Simulation summary

CoSi<sub>2</sub>(001)/Pca2_1-Hf<sub>0.5</sub>Zr<sub>0.5</sub>O<sub>2</sub>(001)/CoSi<sub>2</sub>(001) junction in short circuit with Si termination of both electrodes, 8 cation planes thick, ordered alloy, fluorite-type CoSi2 strained to fit the film, abrupt single-domain model, polarization counted from cubic fluorite, with 1/2 O removed and 1/2 F added for each outermost cation at its top interface, polarized away from the top interface | r2SCAN+rVV10 (remark: not checked against measurements) | mean out-of-plane polar cation–anion displacement δ<sub>z</sub> in the bulk crystal 0.29 Å
(001)-oriented tetragonal P4mm BaTiO<sub>3</sub> sandwiched between SrO-terminated SrRuO<sub>3</sub>(001) (bottom) and Al(001) (top), with the electrodes shorted, 17 cation layers ending in TiO<sub>2</sub>, cubic perovskite SrRuO<sub>3</sub> and fcc Al coherently strained to the film, ideal abrupt interfaces, single-domain, P ↓ spontaneously reversed from P ↑ | r2SCAN+rVV10 (remark: not checked against measurements) | mean out-of-plane polar cation–anion displacement δ<sub>z</sub> in the bulk crystal 0.14 Å
wurtzite Al<sub>0.86</sub>B<sub>0.14</sub>N(0001) capacitor with short-circuited Cu(111) electrodes, 8 cation layers thick, ordered alloy with minority cations in zigzag chains, fcc Cu strained to match the film, abrupt interfaces, single domain | r2SCAN+rVV10 (remark: not checked against measurements) | mean out-of-plane polar cation–anion displacement δ<sub>z</sub> in the bulk crystal 0.56 Å
ZrN/o-ZrO<sub>2</sub>/ZrN stack in short circuit ((001)-oriented Pca2_1 film, N-terminated (111) electrodes), 8 cation planes thick, rock-salt ZrN strained to fit the film, single domain, polarization counted from cubic fluorite | r2SCAN+rVV10 (remark: not checked against measurements) | mean out-of-plane polar cation–anion displacement δ<sub>z</sub> in the bulk crystal 0.29 Å
a shorted capacitor of polar (Pca21) Hf0.5Zr0.5O2 (001) between Ti-ended TiN(111) electrodes, 8 cation planes thick, ordered alloy, rock-salt TiN strained to fit the film, single domain, polarization counted from cubic fluorite, with Ga in place of all the outermost cations and 1/2 O removed for each outermost cation at its top interface, polarized toward the top interface | r2SCAN+rVV10 (remark: not checked against measurements) | mean out-of-plane polar cation–anion displacement δ<sub>z</sub> in the bulk crystal 0.29 Å